Computed values

With r2SCAN+rVV10, we obtain for La3Mg2Sb6 (C2/m) a cell volume per atom of 29.7 Å^3/atom.